Calculated properties

compound	symmetry	method	magnetic moment per atom [μB per atom]
NiHf₂N₂	I4/mmm	r2SCAN	0.00